Compound & Symmetry & Case & Functional & Remark & Result \\
\hline
the reaction acac* → CH3C(O)CHC(CH2)O* + H* on Al/Co-terminated CoAl(110) & - & acac: acetylacetonate & r²SCAN+rVV10//rev-vdW-DF2 & the same calculation in rev-vdW-DF2 missed its lab check; the slab's lower magnetic state isn't used & barrier height from the adsorbed reactant to the transition state 0.63 eV \\
α-cristobalite SiO2(101) with 4.9 Si-CH3 per nm² & - & surface Si atom (bonded to 3 O and C; 1.7 Å below the surface's top heavy atom; one of 4 alike) & r²SCAN ΔSCF on r²SCAN+rVV10 geometries & its lab check passed, but had no case like this & Si 2p3/2 BE (vs. E_vac, one-point calibration to experiment) 107.06 eV; ΔBE(Si 2p3/2) vs. the substrate peak -0.41 eV; Si 2p3/2 core-level shift excluding final-state screening, relative to the same line of the substrate -0.40 eV; core-hole screening contribution to the Si 2p3/2 BE shift relative to the substrate signal -0.01 eV \\
Ta5Sb4 & I4/m & r2SCAN structure & DFT-PBEsol & - & resistivity–mean free path product for transport along a, constant-λ approximation 27.5 ×10⁻¹⁶ Ω m²; product of bulk resistivity and electron mean free path for current along c, with constant mean free path 20.4 ×10⁻¹⁶ Ω m²; ρλ (constant λ, from direction-averaged σ) 24.6 ×10⁻¹⁶ Ω m² \\
amorphous Si3N4 surface with 4.3 NH2 nm⁻² and 4.3 NH nm⁻² & - & RuO4 adsorbed on a full inhibitor layer of trichloro(propyl)silane (bound by Si(nPr)Cl3 + H* → SiC3H7Cl2* + HCl; 2.6 per nm²), 1.16 nm² periodic slab model & optB88-vdW//r²SCAN+rVV10 & not checked against measurements; one patch of a glass that a learned potential made; the slab has a lower form & ΔE_ads for the molecularly adsorbed state (negative = stable) -0.53 eV \\
interstitial molecular O2 in amorphous InGaZnO4 quenched at 270 K/ps & - & at a site beside a void where it rests at charge 0 as a triplet O2 molecule, with O bonded to In at 2.60 Å, and O bonded to Zn at 2.37 Å & DFT-HSE06 & a learned potential made the glass; not checked against measurements, and a related check on crystals missed; one site in one model & (0/2-) CTL below the CBM 0.81 eV; (0/-) CTL below the CBM 1.05 eV; (-/2-) CTL below the CBM 0.58 eV \\
amorphous In-Ga-Zn oxide (In:Ga:Zn = 3:2:1) & - & Zn atom (bonded to 5 O at 1.99 to 2.15 Å), defect-free, quenched sample 1 & HSE06 on r²SCAN geometries & such values missed their lab check; a learned potential made the glass & ⁶⁷Zn C_Q 17.8 MHz \\
Ti on Zn's site with added H near the interface of amorphous Al2O3 on amorphous InGaZn4O7 & - & 2.3 Å into the amorphous InGaZn4O7 from interface 1 & DFT-HSE06 & one site in one model & spin-only total magnetic moment of the supercell, charge state +3 0.00 μ_B \\
PtAl & P213 & free-standing 0.98 nm thick (100) film, 8 atomic layers, both faces Al/Pt-terminated and cut 0.92 Å above the next Al/Pt layer, 300 K, current along the less conductive in-plane <100> axis & PBEsol + non-self-consistent spin-orbit coupling on rescaled r²SCAN geometries & not checked against measurements & ballistic conductance per unit width G/W 4.68 G₀/nm; ballistic conductance normalised to cross-sectional area 0.372 ×10¹⁵ S/m²; bulk-normalized ballistic conductance per area 1.88; conductivity normalised by its bulk value at the same constant τ 1.62 \\
gaseous ZrBr & - & - & ωB97M-V//PBE0-D3(BJ) & spin-orbit coupling is treated only roughly; a ground state's spin is unsure & relative energy of the broken-symmetry doublet (quartet = 0) 5.9 kJ mol⁻¹ \\
carbon interstitial (C_i) in the vicinity of the SiO2–4H-SiC(11-20) interface & - & 6.4 Å into the 4H-SiC from interface 1, bonded to 1 C + 2 Si at charge +2, bonded to 1 C + 3 Si at charge -2 & HISS & one site in one model; shallow levels aren't counted & stable charge state at the VBM of 4H-SiC 2 e; stable defect charge in the n-type limit (E_F = E_CBM) of 4H-SiC -2 e \\
bare Ru(0001) & - & reaction AlMe2(OiPr) → AlMe(OiPr)* + Me* (AlMe2(OiPr) = isopropoxodimethylaluminium) at a full inhibitor layer of bis(dimethylamino)dimethylsilane (bound by SiMe2(NMe2)2 → SiC6H17N2* + ½ H2; 1.9 per nm²), less one molecule per cell,, 1.57 nm² cell & optB88-vdW//r²SCAN+rVV10 & not checked against measurements & ΔE_r for forming the adsorbed products from the non-interacting reactants -1.92 eV \\
O diffusion along the coincidence interface of Rh(111) with O-terminated α-quartz SiO2(0001) & - & near-coincidence 13:4 cell, rotated through 13.9°, SiO2 layer under -1.5% and -1.5% in-plane strain & DFT-r2SCAN & this method missed its lab check; an idealized interface & Q ∥ [-101] (incl. any defect formation) 1.67 eV; Q ∥ [1-21] (incl. any defect formation) 1.67 eV; activation energy difference relative to bulk diffusion, along the easiest direction 0.15 eV; ΔQ + E_seg for the direction of lowest activation energy, with ΔQ = Q_gb − Q_bulk -1.90 eV \\
vapor-phase conversion of Co(CH2CHCH2)(CO)3 and BH3 into CoH(CO)3 and BH2CH2CHCH2 by exchange of ligands & - & - & ωB97X-D3(BJ) & - & entropy of the singlet transition state for step 1 of 2 relative to the separated reactants at 298 K and 1 bar -153.8 J/(mol K); zero-point energy contribution to the transition-state enthalpy relative to the separated reactants (singlet pathway, step 1 of 2) 11.0 kJ mol⁻¹ \\
gaseous Ti(NH2)3⁺ & - & cation of: triamidotitanium & ωB97M-V//ωB97X-D3(BJ) & - & GS spin multiplicity 1 \\
Al2O3/4H-SiC(0001) & - & mean line of the regular C atoms inside the 4H-SiC in a stack & PBEsol ΔSCF on HSE06 geometries & one small model of the interface & C 1s CEBE (zero at E_V of 4H-SiC, scale calibrated to one measured line) 282.26 eV \\
the gas-phase ion-pair formation e⁻ + 1-C4F8 → CF2CFCF2⁺ + CF3⁻ + e⁻ & - & parent molecule: octafluoro-1-butene & PBE0-D3(BJ)//ωB97X-D3(BJ) & not checked against measurements & thermochemical onset at 0 K 9.70 eV \\
third transition state in the aqueous cleavage of the Ge-O bond of Ge(OH)2F-OSiH3 (a cluster model of SiGe's oxide) by acid hydrolysis with H3O⁺ & - & 3 further explicit waters, etchant at 1 mol/L, associative path; at this point: Ge-O breaks & ωB97M-V/SMD//B3LYP-D4 & - & Ge-O Wiberg bond order (bond to the leaving group) 0.08; net atomic charge of the germanium centre from intrinsic atomic orbitals 1.85 e; partial charge on the leaving oxygen from intrinsic atomic orbital analysis -0.89 e \\
gas-phase ligand exchange Cu(hfac)(vtms) + AlH3 → CuH(vtms) + AlH2(hfac) & - & hfac: hexafluoroacetylacetonate, vtms: vinyltrimethylsilane, SiC5H12 & transition-state theory with Eckart tunneling on ωB97M-V//ωB97X-D3(BJ) & not checked against measurements; in ωB97M-V at 300 °C it's limited by collisions, so only an upper bound; overstated, as the saddle lies below the reactants & base-10 logarithm of the high-pressure-limit probability of reaction per collision at 100 °C 0.0; base-10 logarithm of the high-pressure-limit probability of reaction per collision at 200 °C 0.0; base-10 logarithm of the high-pressure-limit probability of reaction per collision at 300 °C 0.0; base-10 logarithm of the high-pressure-limit probability of reaction per collision at 400 °C 0.0 \\
ruthenium monoaluminide & Pm-3m, no. 221 & stretched along [111] with all other stress components relaxed to a constant 4 GPa hydrostatic pressure, stress and strain in excess of their hydrostatic values & DFT-r2SCAN & run without spin, though a magnetic state lies lower at the highest stress; past the first instability in r2SCAN & relative change in volume ΔV/V_0 under 30% tensile strain 11.7 % \\
gaseous Cu(allyl)2 & - & name: bis(allyl)copper & ωB97M-V without VV10//ωB97X-D3(BJ) & not checked against measurements & orientationally averaged static electronic polarizability 18.3 Å³ \\
SrCu2Si2 & I4/mmm, no. 139 & - & RPBE + Boltzmann transport & the same calculation in r2SCAN missed its lab check & electron mean free path λ along a at 295 K, from the ρλ product and the phonon-limited resistivity 11.8 nm; c-axis electron mean free path at 295 K, ρλ/ρ_ph 13.3 nm; a-axis electron mean free path at 295 K (current-weighted average) 12.3 nm; c-axis electron mean free path at 295 K (current-weighted average) 13.5 nm \\
dissociation of ScCl2I into ScCl2 and I in the gas phase & - & - & r²SCAN-D4//ωB97X-D3(BJ) & not checked against measurements & BDE(0 K) 3.81 eV \\
amorphous InGaZnO_x (In/Ga/Zn molar ratio 10/1/1) & - & Zn atom (neighbours O at 1.87, 1.91, 1.96 and 2.12 Å; nearest metal In at 3.01 Å; 2.76 Å from the defect) at interstitial H (charge +1; as a hydroxyl; nearest metals In at 2.5 Å, In at 2.6 Å, Zn at 2.8 Å, In at 3.1 Å and Ga at 3.3 Å) & r²SCAN ΔSCF & not checked against measurements; a learned potential made the glass; without the cell's charged background, about 0.2 eV higher per unit of positive charge & XPS chemical shift ΔE_b of the Zn 2p level relative to its mean in the defect-free film 0.35 eV \\
cubic indium monophosphide & F-43m, no. 216 & Ga(In), chemical potentials referenced to the elemental phases & r²SCAN+rVV10 with HSE06 band edges & not checked against measurements & E_form (E_F at midgap) -0.15 eV; favoured charge state with the Fermi energy at the middle of the band gap 0.00 e \\
H_i near the SiO2/Si-strained Si0.75Ge0.25(001) interface & - & 2.0 Å from interface 2 in a-SiO2, bonded to 1 O for q = +1 and to 1 H for q = -1 & TASK & one site in one model; a metastable level in HSE06; the defect moves or rebonds away from this site; its depth differs with its charge; the same calculation in HSE06 missed its lab check & 0/-1 trap level above the Si0.75Ge0.25 valence band edge 0.37 eV \\
germanium & Fd-3m, no. 227 & Au interstitial at the (111) coherent twin boundary, q = +1 & r²SCAN (VASP) & not checked against measurements; the reference site may not be converged & ΔE_seg, most favourable site in the fault, negative values favouring segregation -0.122 eV \\
gas-phase reaction [V(OiPr)4]2 → 2 V(OiPr)4 & - & - & a collision-limit estimate on PBE0-D3(BJ) & not checked against measurements; a ground state's spin is unsure; at the collision or kT/h limit & upper limit of log10 k∞ (k∞ in s⁻¹) at 200 °C 13.0; upper limit of log10 k∞ (k∞ in s⁻¹) at 300 °C 13.1 \\
wurtzite AlN with Y on 8.33% of the cation sites & - & (0001) film at 0% biaxial strain, one quasi-random Al44Y4N48 cell, single domain & DFT-r2SCAN & not checked against measurements & piezoelectric coefficient e33 1.66 C/m²; piezoelectric coefficient e31 -0.64 C/m²; piezoelectric coefficient e15 -0.33 C/m²; e31,f -1.21 C/m² \\
polar orthorhombic Hf0.5Zr0.5O2 (space group 29) with a cation-site Ti fraction of 6.25% & - & film orientation (001), -3% biaxial strain, Hf15Zr15Ti2O64 simulation cell, one quasi-random structure & r²SCAN+rVV10 & not checked against measurements & cell length a 5.086 Å; lattice constant b 4.868 Å; c-axis lattice parameter 5.151 Å \\
an O vacancy in amorphous Ga-Zn oxide (Ga:Zn = 2:1) & - & mean over samples, Fermi level at the conduction band minimum, against ½O2 & HSE06 (relaxed in HSE06) & a learned potential made the glass; not checked against measurements & formation energy E^f[X^q] of the lowest-energy site, q = +2 3.42 eV; formation energy E^f[X^q] of the lowest-energy site, q = 0 2.78 eV \\
Me-amd overlayer on the mixed Al/Sc-terminated (111) face of Al3Sc & - & 1.16 nm² cell, Me-amd: N,N'-dimethylacetamidinate & r²SCAN+rVV10//rev-vdW-DF2 & not checked against measurements & E_f/adsorbate (mean) at 0.9 per nm², gas references CH4, NH3 and H2 3.27 eV; E_f/adsorbate (mean) at 1.7 per nm², gas references CH4, NH3 and H2 3.23 eV; E_f/adsorbate (mean) at 2.6 per nm², gas references CH4, NH3 and H2 3.29 eV; E_f/adsorbate (mean) at 3.4 per nm², gas references CH4, NH3 and H2 3.68 eV \\
shorted parallel-plate capacitor made of (0001)-oriented WZ GaN and (111)-oriented, titanium-terminated TiN electrodes & - & 8 cation planes thick, rock-salt TiN strained to fit the film, abrupt single-domain model, at the interface that the polarization points toward & r²SCAN+rVV10 & not checked against measurements; the electrode is strained by up to 6.6%; the film reconstructed here & number of contacts from film N to electrode Ti, normalized by interface area 34.2 per nm²; minimum d(N–Ti) across the interface (film N, electrode Ti) 2.30 Å; average N(film)–Ti(electrode) contact distance 2.31 Å; number of contacts from film Ga to electrode Ti, normalized by interface area 34.2 per nm²; minimum d(Ga–Ti) across the interface (film Ga, electrode Ti) 3.02 Å; average Ga(film)–Ti(electrode) contact distance 3.02 Å \\